Calculated properties

Formula	Symmetry	System	Method	Result
Si$_6$C	R3m	uniaxial ε_[11$\bar{2}$0] = -2.25%, ε$_⊥$ = 0	GGA-PBE	D(E) averaged from about 0.4 eV below to about 0.4 eV above E$_F$ 0.105 states/eV per atom
HfWO$_4$	Pc	(001) in-plane biaxial strain of +1%	DFT-LDA	D(E) averaged from about 0.4 eV below to about 0.4 eV above E$_F$ 0.325 states/eV per atom; strain energy 2.278 meV/atom; ⟨σ$_∥$⟩ (tension positive) 3.461 GPa